Calculated properties

Ta3Ti2B6 (Cmmm) by r2SCAN -> 400–700 nm absorption cross section per volume of a sphere in water in the small-particle limit 13 μm²/μm³, 700–1350 nm absorption cross section per volume of a sphere in water in the small-particle limit 5.0 μm²/μm³
Ga2CuPd2La (Cmmm) by r2SCAN -> 400–700 nm absorption cross section per volume of a sphere in water in the small-particle limit 23 μm²/μm³, 700–1350 nm absorption cross section per volume of a sphere in water in the small-particle limit 5.8 μm²/μm³